First-principles data

r2SCAN run on silicon in Fd-3m, no. 227, intrinsic stacking fault (ISF) on (111), εzz = +3% (z ∥ plane normal), enthalpy at the corresponding fixed σzz finished: expansion normal to the fault plane = 0.029 Å
ωB97M-V//ωB97X-D3(BJ) run on gas-phase EI fragmentation SnH2Cl2 + e⁻ → [SnH2Cl]⁺ + Cl + 2e⁻ (remark: not checked against measurements) finished: thermochemical threshold Eth(0 K) = 11.72 eV
ωB97M-V without VV10//ωB97X-D3(BJ) run on gaseous GeCl3(NEtMe), name: trichloro(ethylmethylamino)germane finished: net dipole moment = 2.80 D
ωB97M-V//ωB97X-D3(BJ) run on reaction C2H5F(g) + e⁻ → CH2F⁻(g) + CH3(g), parent molecule: fluoroethane (remark: not checked against measurements) finished: thermochemical threshold Eth(0 K) = 3.72 eV
r2SCAN run on a-InGaZnO4 obtained at a quenching rate of 270 K ps⁻¹, In atom (bonded to 4 O and 1 H; to 5 O without the defect; 1.96 Å from the defect) at an O vacancy holding one H (charge +1; as H on metal; the missing O was bonded to 1 In, 1 Ga and 1 Zn; nearest metals Ga at 2.0 Å, In at 2.1 Å, Zn at 2.7 Å, In at 3.1 Å and Ga at 3.4 Å) (remark: such values missed their lab check, which had only other elements; a learned potential made the glass; the sign means little, as η is near 1) finished: ¹¹⁵In nuclear quadrupole coupling constant (C_Q) = 105 MHz, asymmetry ηQ of the quadrupole coupling tensor = 0.99
transition-state theory on ωB97M-V//r2SCAN+rVV10 run on a-HfO2 with an OH site density of 6.7 sites/nm², (cyclopentadienyl)tris(dimethylamido)hafnium adsorbed on a full inhibitor layer of CF3COOH (bound by CF3COOH + OH* → C2O2F3* + H2O; 4.2 per nm²), in-plane cell area 1.19 nm² (remark: not checked against measurements; one patch of a glass that a learned potential made; with estimated vibrations) finished: Ea(molecular desorption, 250 °C) in the Arrhenius rate law = 0.68 eV, log10 of the rate coefficient for molecular desorption in s⁻¹ at 150 °C = 11.0, log10 of the rate coefficient for molecular desorption in s⁻¹ at 250 °C = 12.6
r2SCAN run on the (20-25)[1-210] symmetric tilt grain boundary in hcp Re (remark: this method missed its lab check; a lower structure may exist) finished: grain boundary energy = 1.244 J/m2, excess volume per area, ΔV/A = 0.13 Å
ωB97M-V//ωB97X-D3(BJ) run on the gas-phase ion-pair formation e⁻ + SiF2(OMe) → SiF(OMe)⁺ + F⁻ + e⁻ (remark: not checked against measurements) finished: thermochemical threshold Eth(0 K) = 10.51 eV
PBE0-D3(BJ)//ωB97X-D3(BJ) run on the gas-phase dissociative electron attachment e⁻ + nBuNH2 → nBu + NH2⁻, parent molecule: butylamine (remark: not checked against measurements) finished: thermochemical threshold Eth(0 K) = 2.96 eV
ωB97X-D3(BJ) run on transition state of the gas-phase protolysis Pt(MeCp)(CH3)3 + HCOOH → Pt(HCOO)(MeCp)(CH3)2 + CH4, S = 0 pathway, step 2 of 2 finished: length of the Pt–C bond that is cleaved in the reaction = 2.54 Å, platinum-carbon bond order from Mayer analysis for the bond that the reaction breaks = 0.34, length of the H–O bond that is cleaved in the reaction = 2.06 Å, hydrogen-oxygen bond order from Mayer analysis for the bond that the reaction breaks = 0.08, Pt–O distance (bond formed in the reaction) = 3.01 Å, Pt–O Mayer BO (bond made in the reaction) = 0.14
r2SCAN run on amorphous 5:1:3 indium-gallium-zinc oxide, In atom (bonded to 5 O; 3.92 Å from the defect) at an O vacancy (charge 0; the missing O was bonded to 3 In and 1 Zn; nearest metals In at 1.7 Å, In at 1.8 Å, In at 2.7 Å, Zn at 2.7 Å and In at 3.6 Å) (remark: not checked against measurements; a learned potential made the glass; with the core hole its sign may differ) finished: In 1s BE shift (initial state only) vs. mean In BE of the defect-free film = 0.38 eV, initial-state In 1s core-level binding energy shift relative to the same atom in the defect-free structure = -0.03 eV
r2SCAN+rVV10 run on clean Cu(111) surface, reaction RuO4 → RuO3* + O* at a full inhibitor layer of ethanol (bound by EtOH → C2H5O* + ½ H2; 4.7 per nm²), in-plane cell area 1.48 nm² (remark: not checked against measurements; from a constrained structure, not a true saddle; the inhibitors move aside, over an unknown barrier) finished: transition-state energy referenced to the reactants at infinite separation = -3.15 eV, ETS − EIS, with the adsorbed state as initial state (IS) = 0.20 eV, inhibitor-induced shift in transition-state energy (inhibited minus uninhibited surface, each at its best site) = -0.34 eV
r2SCAN+rVV10 run on short-circuited W(110)/Hf0.5Zr0.5O2(001)/W(110) capacitor with a polar Pca2_1 film, 8 cation planes thick, ordered alloy, bcc W strained to fit the film, abrupt single-domain model, polarization counted from cubic fluorite, with 1/2 O added and 1/2 H added for each outermost cation at its top interface, polarized away from the top interface, at the interface that the polarization points away from (remark: not checked against measurements) finished: area-normalised count of contacts from film hafnium to electrode tungsten = 11.4 per nm², length of the shortest contact between hafnium in the film and tungsten in the electrode = 3.15 Å, mean interfacial bond length between film Hf and electrode W = 3.57 Å, area-normalised count of contacts from film zirconium to electrode tungsten = 13.9 per nm², length of the shortest contact between zirconium in the film and tungsten in the electrode = 3.21 Å, mean interfacial bond length between film Zr and electrode W = 3.67 Å
rev-vdW-DF2//r2SCAN+rVV10 run on GaMe adsorbed on hydroxylated α-Al2O3(0001), with 15.3 bridging OH per nm², not dissociated, surface concentration 0.73E14 cm-2 (remark: not checked against measurements) finished: Ead (negative values indicate attraction to the surface) = -0.77 eV
PBEsol run on titanium disilicide in Fddd, no. 70, Fe_Ti, a < b < c (remark: it's magnetic in only some functionals) finished: local magnetic moment of the Fe defect atom, positive when parallel to the cell's total moment = 0.00 μB
r2SCAN run on β-Si3N4 in P63/m, Mg on Si's site next to interstitial H, charge 0, Cs symmetry, local vibrational mode: the 2nd highest of 3 found about its light atoms, a bend or wag of H across its bond to N (remark: may lie within the host's longitudinal optical band) finished: fractional contribution of the defect's hydrogen atom to the kinetic energy of the mode = 0.67, fractional contribution to the kinetic energy of the mode from one nitrogen atom located 1.03 Å from the defect hydrogen = 0.17, polar angle θ of the displacement relative to c (defect H) = 1 deg